- CF2 adsorbed on 4H-SiC(000-1) with monolayer H termination of the top C atoms, coverage 1.02 per nm², reacted: CHF2 (with H from the surface, on C): ωB97M-V//r2SCAN+rVV10 (remark: not checked against measurements; other products may be lower) adsorption energy of the reacted state relative to the gas-phase molecule (negative if exothermic) -2.61 eV
- SF6 on clean Cu2O(111), coverage 0.81 per nm², reacted: split into SF3 (unbound) and 3 × F (on Cu), 3 S-F bonds opened: RPBE-D3//r2SCAN+rVV10 (remark: not checked against measurements; other products may be lower) adsorption energy of the reacted state relative to the gas-phase molecule (negative if exothermic) -2.53 eV
- pyridine adsorbed on Pt(111), with a quarter layer of O in fcc hollows (2×2), coverage 0.94 per nm², reacted: split into C5H4N (on O and Pt) and H (on Pt), 1 C-H bond opened: r2SCAN+rVV10 (remark: not checked against measurements; other products may be lower) adsorption energy of the reacted state relative to the gas-phase molecule (negative if exothermic) -2.31 eV
- SiHCl3 adsorbed on bare β-Si3N4(0001), coverage 0.67 per nm², reacted: split into SiHCl2 (on N and Si) and Cl (on Si), 1 Si-Cl bond opened: rev-vdW-DF2//r2SCAN+rVV10 (remark: not checked against measurements; the surface is metastable, as it has a lower form; other products may be lower) adsorption energy of the reacted state relative to the gas-phase molecule (negative if exothermic) -3.63 eV
- N2O adsorbed on bare GaAs(110), coverage 0.74 per nm², reacted: split into N2 (unbound) and O (on Ga), 1 N-O bond opened: r2SCAN+rVV10 (remark: this method missed its lab check; other products may be lower) adsorption energy of the reacted state relative to the gas-phase molecule (negative if exothermic) -2.31 eV
- CF2 adsorbed on bare amorphous Al2O3, coverage 0.90 per nm², reacted: split into CF (on Al and O) and F (on Al), 1 C-F bond opened: HSE06-D3//r2SCAN+rVV10 (remark: not checked against measurements; one small patch, and a learned potential made the glass; other products may be lower) adsorption energy of the reacted state relative to the gas-phase molecule (negative if exothermic) -3.57 eV
- XeF2 adsorbed on Cl-terminated Si(111), with one Cl on each top Si atom, coverage 0.87 per nm², reacted: split into Xe (unbound) and 2 × F (on Si), 2 Xe-F bonds opened: ωB97M-V//r2SCAN+rVV10 (remark: not checked against measurements; other products may be lower) adsorption energy of the reacted state relative to the gas-phase molecule (negative if exothermic) -5.30 eV
- GaMe3 adsorbed on bare tetragonal W2N(001), of the β-Mo2N type, coverage 0.68 per nm², reacted: split into GaCH3 (on W) and 2 × CH3 (on W), 2 Ga-C bonds opened: vdW-DF2 (remark: the same calculation in r2SCAN+rVV10 missed its lab check; the surface is metastable, as it has a lower form; other products may be lower) adsorption energy of the reacted state relative to the gas-phase molecule (negative if exothermic) -2.66 eV